When GaAl2BSb4 (Pm, No. 6) is calculated with PET-OMAD-S (machine-learned potential), the GH is 31.53 GPa, the E_VRH is 80.03 GPa, the Poisson's ratio (Voigt–Reuss–Hill average) is 0.269, the HV (empirical estimate) is 4.761 GPa, the longitudinal wave velocity of the polycrystalline aggregate is 4.463 km/s and the vt (polycrystal) is 2.508 km/s.
We ran PBEsol on RbTaSICl3 (P1, No. 1) and found that its GH is 4.98 GPa, its E_VRH is 12.30 GPa, its maximum zone-centre phonon frequency ω_max of the modelled cell is 457.1 cm-1, its Poisson's ratio (Voigt–Reuss–Hill average) is 0.236, its longitudinal wave velocity of the polycrystalline aggregate is 1.881 km/s and its vt (polycrystal) is 1.105 km/s.
When Fr2NaGaCl6 (Fm-3m) is calculated with PBEsol, the GH is 12.58 GPa, the E_VRH is 31.75 GPa, the single-crystal elastic constant C11 is 39.50 GPa, the single-crystal elastic constant C12 is 13.55 GPa, the single-crystal elastic constant C44 is 12.33 GPa and the maximum zone-centre phonon frequency ω_max of the modelled cell is 280.0 cm-1.
When La2YAlO6 (lanthanum yttrium aluminum oxide) (R-3, No. 148) is calculated with PET-MAD-S 1.6+D3(BJ) (machine-learned potential), the GH is 43.98 GPa, the E_VRH is 120.3 GPa, the single-crystal elastic constant C11 is 266.7 GPa, the single-crystal elastic constant C12 is 118.7 GPa, the single-crystal elastic constant C13 is 87.24 GPa and the single-crystal elastic constant C33 is 244.8 GPa.
When intermetallic CoCuAl2 (Imm2, No. 44) is calculated with MACE-MPA-0 (machine-learned potential) (remark: doubtful: it relaxed to a cell whose proportions differ from the given one's by over 8%), the GH is 45.58 GPa, the E_VRH is 124.4 GPa, the Poisson's ratio (Voigt–Reuss–Hill average) is 0.365, the longitudinal wave velocity of the polycrystalline aggregate is 6.021 km/s, the vt (polycrystal) is 2.776 km/s and the elastic-constant Debye temperature TD is 402.4 K.
When MgHg3ZnTe5 (magnesium mercury zinc telluride) (R3m, No. 160) is calculated with PET-OMAD-S (machine-learned potential), the GH is 12.34 GPa, the E_VRH is 33.66 GPa, the single-crystal elastic constant C11 is 62.46 GPa, the single-crystal elastic constant C12 is 34.21 GPa, the single-crystal elastic constant C13 is 27.13 GPa and the single-crystal elastic constant C33 is 67.90 GPa.
We ran PET-MAD-S 1.6 (machine-learned potential) on Ge6S3Se2Te (C2/m, No. 12) and found that its GH is 27.56 GPa, its E_VRH is 66.28 GPa, its Poisson's ratio (Voigt–Reuss–Hill average) is 0.203, its longitudinal wave velocity of the polycrystalline aggregate is 3.867 km/s, its vt (polycrystal) is 2.362 km/s and its elastic-constant Debye temperature TD is 273.4 K.
When Ca2AuP (Fm-3m) is calculated with PBEsol, the GH is 35.31 GPa, the E_VRH is 88.75 GPa, the single-crystal elastic constant C11 is 131.7 GPa, the single-crystal elastic constant C12 is 25.33 GPa and the single-crystal elastic constant C44 is 26.69 GPa.
When Ba3Ga2WO9 (barium gallium tungsten oxide) (P-3m1, No. 164) is calculated with PET-OMat-S+D3(BJ) (machine-learned potential), the GH is 57.23 GPa, the E_VRH is 150.3 GPa, the single-crystal elastic constant C11 is 245.1 GPa, the single-crystal elastic constant C12 is 91.76 GPa, the single-crystal elastic constant C13 is 62.99 GPa and the single-crystal elastic constant C33 is 278.9 GPa.
We ran PET-OMAD-S (machine-learned potential) on KBSiS4 (I-4, No. 82) and found that its GH is 8.32 GPa, its E_VRH is 23.43 GPa, its single-crystal elastic constant C11 is 82.34 GPa, its single-crystal elastic constant C12 is 28.47 GPa, its single-crystal elastic constant C13 is 30.28 GPa and its single-crystal elastic constant C33 is 50.83 GPa.
We ran SevenNet-0 (machine-learned potential) on TiNbGa2As2 (P4mm) and found that its GH is 45.91 GPa, its E_VRH is 123.5 GPa, its single-crystal elastic constant C11 is 180.7 GPa, its single-crystal elastic constant C12 is 128.8 GPa, its single-crystal elastic constant C13 is 89.00 GPa and its single-crystal elastic constant C33 is 220.0 GPa.
When LiYTe2 (R-3m) is calculated with PET-OMAD-S (machine-learned potential), the GH is 22.16 GPa, the E_VRH is 53.26 GPa, the single-crystal elastic constant C11 is 66.85 GPa, the single-crystal elastic constant C12 is 12.27 GPa, the single-crystal elastic constant C13 is 14.83 GPa and the single-crystal elastic constant C33 is 51.69 GPa.
We ran MACE-MPA-0 (machine-learned potential) on intermetallic Zr3NiCu2Al3 (P-62m, No. 189) and found that its GH is 56.51 GPa, its E_VRH is 146.5 GPa, its single-crystal elastic constant C11 is 178.7 GPa, its single-crystal elastic constant C12 is 75.26 GPa, its single-crystal elastic constant C13 is 100.2 GPa and its single-crystal elastic constant C33 is 173.1 GPa.
When TaPtZn2 (P4mm) is calculated with PET-OMat-S (machine-learned potential), the GH is 65.54 GPa, the E_VRH is 170.1 GPa, the single-crystal elastic constant C11 is 226.1 GPa, the single-crystal elastic constant C12 is 101.9 GPa, the single-crystal elastic constant C13 is 110.0 GPa and the single-crystal elastic constant C33 is 174.0 GPa.
We ran PBEsol on CaY2TiO6 (calcium yttrium titanium oxide) (R3, No. 146) and found that its GH is 63.51 GPa, its E_VRH is 165.0 GPa, its single-crystal elastic constant C11 is 266.7 GPa, its single-crystal elastic constant C12 is 132.7 GPa and its single-crystal elastic constant C13 is 80.60 GPa.
We ran SevenNet-l3i5 (machine-learned potential) on Mn2GeSiAs4 (I-4, No. 82) (remark: not the ground state) and found that its GH is 14.20 GPa, its E_VRH is 39.74 GPa, its single-crystal elastic constant C11 is 78.07 GPa, its single-crystal elastic constant C12 is 64.29 GPa, its single-crystal elastic constant C13 is 57.39 GPa and its single-crystal elastic constant C33 is 79.82 GPa.
We ran MACE-MPA-0 (machine-learned potential) on Ca2VO3 (calcium vanadium oxide) (C2/m, No. 12) and found that its GH is 84.39 GPa, its E_VRH is 206.4 GPa, its Poisson's ratio (Voigt–Reuss–Hill average) is 0.223, its longitudinal wave velocity of the polycrystalline aggregate is 7.798 km/s, its vt (polycrystal) is 4.655 km/s and its elastic-constant Debye temperature TD is 657.0 K.
We ran MACE-MPA-0 (machine-learned potential) on Y2Mn2CoRuGe4 (C222, No. 21) and found that its GH is 54.23 GPa, its E_VRH is 140.2 GPa, its Poisson's ratio (Voigt–Reuss–Hill average) is 0.293, its longitudinal wave velocity of the polycrystalline aggregate is 5.080 km/s, its vt (polycrystal) is 2.750 km/s and its elastic-constant Debye temperature TD is 354.7 K.
When W5TaN6 (tungsten tantalum nitride) (P3m1, No. 156) is calculated with PET-OMat-S (machine-learned potential), the GH is 75.86 GPa, the E_VRH is 209.5 GPa, the single-crystal elastic constant C11 is 370.7 GPa, the single-crystal elastic constant C12 is 224.5 GPa, the single-crystal elastic constant C13 is 216.8 GPa and the single-crystal elastic constant C33 is 657.7 GPa.
When Rh2Bi2SeS (P21) is calculated with PBEsol, the GH is 62.29 GPa, the E_VRH is 160.1 GPa, the maximum zone-centre phonon frequency ω_max of the modelled cell is 296.4 cm-1, the E_mix (ref. RhBiSe and RhBiS, both P213) is 8.883 meV atom⁻¹, the Poisson's ratio (Voigt–Reuss–Hill average) is 0.285 and the longitudinal wave velocity of the polycrystalline aggregate is 4.503 km/s.
When Zr3Nb3SiAs2 (P-62m, No. 189) is calculated with SevenNet-0 (machine-learned potential), the GH is 28.90 GPa, the E_VRH is 81.08 GPa, the single-crystal elastic constant C11 is 186.9 GPa, the single-crystal elastic constant C12 is 127.5 GPa, the single-crystal elastic constant C13 is 120.3 GPa and the single-crystal elastic constant C33 is 153.2 GPa.
When Hg5S3Te2 (I-4m2, No. 119) is calculated with LDA, the GH is 14.33 GPa, the E_VRH is 39.64 GPa, the single-crystal elastic constant C11 is 85.35 GPa, the single-crystal elastic constant C12 is 37.10 GPa, the single-crystal elastic constant C13 is 50.29 GPa and the single-crystal elastic constant C33 is 62.89 GPa.
When Ga4AlAs2Sb3 (Cm, No. 8) is calculated with MACE-MPA-0+D3(BJ) (machine-learned potential), the GH is 27.57 GPa, the E_VRH is 71.59 GPa, the Poisson's ratio (Voigt–Reuss–Hill average) is 0.298, the HV (empirical estimate) is 4.163 GPa, the longitudinal wave velocity of the polycrystalline aggregate is 4.292 km/s and the vt (polycrystal) is 2.301 km/s.
When LaInTe2 (lanthanum indium telluride) (Amm2, No. 38) is calculated with PET-OMAD-S (machine-learned potential), the GH is 26.12 GPa, the E_VRH is 66.02 GPa, the Poisson's ratio (Voigt–Reuss–Hill average) is 0.264, the longitudinal wave velocity of the polycrystalline aggregate is 3.428 km/s, the vt (polycrystal) is 1.942 km/s and the elastic-constant Debye temperature TD is 205.8 K.